{"formula": "Rb2TlInO4", "sg": "P2/m, No. 10", "xc": "r2SCAN meta-GGA", "mean Bader charge (Rb) [e]": 0.83, "mean Bader charge (Tl) [e]": 1.50, "mean Bader charge (In) [e]": 1.87, "mean Bader charge (O) [e]": -1.25}
{"formula": "TaNbO5", "sg": "Pnma", "xc": "r2SCAN meta-GGA", "computed band gap [eV]": 3.0}
{"formula": "Ti2MoNi", "sg": "P4/mmm", "xc": "r2SCAN meta-GGA", "states at the Fermi level per eV per atom of its element (Ti 3d)": 0.58, "states at the Fermi level per eV per atom of its element (Mo 4d)": 0.54, "states at the Fermi level per eV per atom of its element (Ni 3d)": 0.45}
{"formula": "KTlCuBr6", "sg": "P1, No. 1", "xc": "r²SCAN+rVV10", "electron density of states mass [m_e]": 7.4, "effective density of conduction states at 300 K [per cm³]": 5.1e+20, "distance to the next conduction band of its spin [eV]": 0.42, "hole mass [m_e]": 15, "hole density of states mass [m_e]": 9.8, "effective density of valence states at 300 K [per cm³]": 7.7e+20}
{"formula": "Ca2Pd4AuSb3", "sg": "P-4m2, No. 115", "xc": "r2SCAN meta-GGA", "mean Bader charge (Ca) [e]": 1.47, "mean Bader charge (Pd) [e]": -0.60, "mean Bader charge (Au) [e]": -0.52, "mean Bader charge (Sb) [e]": -0.01}
{"formula": "Re2Co21B6", "sg": "Fm-3m, No. 225", "xc": "r2SCAN meta-GGA", "remark": "metallic, and in good metals electrons carry most of the heat", "bulk over shear modulus": 2.34, "longitudinal sound speed [km/s]": 6.46, "transverse sound speed [km/s]": 3.37, "mean sound speed [km/s]": 3.77, "Debye temperature [K]": 528, "minimum lattice thermal conductivity [W/(m K)]": 1.6}
{"formula": "SrPt2Cu3", "sg": "P6/mmm, No. 191", "xc": "r2SCAN meta-GGA", "states at the Fermi level per eV per atom of its element (Sr 4d)": 0.23, "states at the Fermi level per eV per atom of its element (Pt 5d)": 0.25, "states at the Fermi level per eV per atom of its element (Cu 3d)": 0.11}
{"formula": "La6GeAs3P2", "sg": "C2/m, No. 12", "xc": "r²SCAN+rVV10", "mean Bader charge (La) [e]": 1.65, "mean Bader charge (Ge) [e]": -1.53, "mean Bader charge (As) [e]": -1.63, "mean Bader charge (P) [e]": -1.73}
{"formula": "CaPd5Au7", "sg": "Imm2, No. 44", "xc": "r2SCAN meta-GGA", "computed band gap with spin-orbit coupling [eV]": 0.00}
{"formula": "YRh3SiB", "sg": "P-6m2", "xc": "r2SCAN meta-GGA", "mean Bader basin volume (Y) [Å³]": 14.7, "mean Bader basin volume (Rh) [Å³]": 17.8, "mean Bader basin volume (Si) [Å³]": 10.4, "mean Bader basin volume (B) [Å³]": 8.9}
{"formula": "La2Ir3ZnSn4", "sg": "P-4m2, No. 115", "xc": "r2SCAN meta-GGA", "field gradient Vzz (La) [×10²¹ V/m²]": 6.82, "field gradient's asymmetry (La)": 0.61, "quadrupole coupling size (La) [MHz]": 34.0, "highest NQR line (La) [MHz]": 7.00, "field gradient Vzz (Zn) [×10²¹ V/m²]": -0.94, "field gradient's asymmetry (Zn)": 0.00}
{"formula": "BaZrSe3", "sg": "C2221, No. 20", "xc": "r²SCAN+rVV10", "states at the Fermi level [per eV per atom]": 0.023}